{"compound": "missing O atom with F added, near the boundary of amorphous ZrO2 on amorphous SiO2", "system": "a-ZrO2 side of interface 1, d = 0.3 Å", "method": "HSE06", "remark": "one site in one model; not checked against measurements", "Eb (positive if bound) vs. interstitial F 4.9 Å into amorphous SiO2, EF at the conduction band minimum of amorphous ZrO2 [eV]": 0.60}